compound	space group	system	functional	remark	result
hexagonal Al3 Ga2 Pt1 Sc3	P-62m, No. 189	(10-10)-oriented surface, 17.3 Å thick	r²SCAN	-	density of states within about 0.2 eV of the Fermi level 0.436 states/eV per atom
orthorhombic Ba2 La1 O3	Immm, No. 71	-	rev-vdW-DF2	-	density of states within about 0.2 eV of the Fermi level 0.276 states/eV per atom
U2N3	P-3m1	(0001) surface, 11.3 Å film	rVV10	-	density of states within about 0.2 eV of the Fermi level 1.013 states/eV per atom; spin polarisation near the Fermi level 97.98 %; largest spin moment on one atom 1.213 μB
Co2 Ni2 Pt1	-	(001) thin film, t_film ≈ 8 Å, surface ∥ parent {110}_tet	GGA-PBEsol	-	density of states within about 0.2 eV of the Fermi level 1.422 states/eV per atom; spin polarisation near the Fermi level -70.37 %; largest spin moment on one atom 2.036 μB
cubic Al2 Co1 Cu1	Fm-3m, No. 225	(110)-oriented surface, 10.2 Å thick	LDA	-	density of states within about 0.2 eV of the Fermi level 0.608 states/eV per atom
Y5RuIr4	P4/mmm	-	GGA-PBEsol	doubtful	density of states within about 0.2 eV of the Fermi level 0.492 states/eV per atom
hexagonal Ca1 Mg6 Zn6	P6/mmm, No. 191	(10-11)-oriented surface, 12.6 Å thick	HSE06	doubtful	density of states within about 0.2 eV of the Fermi level 0.284 states/eV per atom
Zr4NbN4	I4/m	-	BLYP	-	density of states within about 0.2 eV of the Fermi level 0.363 states/eV per atom
trigonal Hf2 N4 Zr3	P-3m1, No. 164	(10-11)-oriented surface, 10.9 Å thick	TM	-	density of states within about 0.2 eV of the Fermi level 0.442 states/eV per atom
CsCl-type ScZn	-	(110)-oriented surface, 7.0 Å thick	r²SCAN	-	density of states within about 0.2 eV of the Fermi level 0.944 states/eV per atom
As4 Nb5 Pd4	-	(110) thin film, thickness ≈ 7 Å	GGA-PBEsol	-	density of states within about 0.2 eV of the Fermi level 0.459 states/eV per atom
monoclinic Au6 Sc1 Zr2	C2/m, No. 12	(100)-oriented surface, 8.6 Å thick	SG4	-	density of states within about 0.2 eV of the Fermi level 0.611 states/eV per atom
monoclinic Ag5 Pt7	P2/m, No. 10	(100)-oriented surface, 11.9 Å thick	HSE06	-	density of states within about 0.2 eV of the Fermi level 0.441 states/eV per atom
YZnRhGe2	I-4m2	(100) surface, 8.0 Å film	r²SCAN+rVV10	-	density of states within about 0.2 eV of the Fermi level 0.441 states/eV per atom
trigonal C3 Hf1 Nb2	P-3m1, No. 164	(10-10)-oriented surface, 5.5 Å thick	r²SCAN	-	density of states within about 0.2 eV of the Fermi level 0.586 states/eV per atom
hexagonal Ag1 Al2 Pt1 Ti2	P-6m2, No. 187	(11-20)-oriented surface, 4.4 Å thick	HSE06	-	density of states within about 0.2 eV of the Fermi level 0.911 states/eV per atom
orthorhombic B1 Pt2	Pnnm, No. 58	(010)-oriented surface, 11.2 Å thick	GGA-PBEsol	doubtful	density of states within about 0.2 eV of the Fermi level 0.437 states/eV per atom
rhombohedral C1 N1 Ta1 Ti1	R3m, No. 160	(11-20)-oriented surface, 7.7 Å thick	optB88-vdW	doubtful	density of states within about 0.2 eV of the Fermi level 0.446 states/eV per atom
tetragonal Ba1 Ga2 Pt2	P4/nmm, No. 129	(100)-oriented surface, 6.7 Å thick	r²SCAN	doubtful	density of states within about 0.2 eV of the Fermi level 0.383 states/eV per atom
Pt3Au2Cu4	C2/m	(100) surface, 12.0 Å film	HSE06	doubtful	density of states within about 0.2 eV of the Fermi level 0.242 states/eV per atom
MgNi2Sb	Fm-3m	(110) surface, 8.6 Å film	GGA-PBEsol	doubtful	density of states within about 0.2 eV of the Fermi level 0.519 states/eV per atom
tetragonal Ce1 Ru1 Si3	I4mm, No. 107	-	r²SCAN+SOC	-	density of states within about 0.2 eV of the Fermi level 0.813 states/eV per atom
Hf3Au5	P4/mmm	(110) surface, 7.4 Å film	HSE06	-	density of states within about 0.2 eV of the Fermi level 0.424 states/eV per atom
tetragonal Ag3 Pt2	I4/mmm, No. 139	(001)-oriented surface, 10.3 Å thick	GGA-PBEsol	-	density of states within about 0.2 eV of the Fermi level 0.526 states/eV per atom